* Re on W's site in amorphous W36Si14N50, mean over sites: RPBE on r2SCAN geometries (remark: not checked against measurements; a learned potential made the glass; the electronic state varies in some hops; sites were chosen for an easy hop of the host's atom) migration barrier into a neighboring W vacancy 1.43 eV
* Au on W's site in amorphous Ru46W28N26, mean over sites: DFT-r2SCAN (remark: not checked against measurements; a learned potential made the glass; only 2 sites gave a value; sites were chosen for an easy hop of the host's atom) migration barrier into a neighboring W vacancy 1.15 eV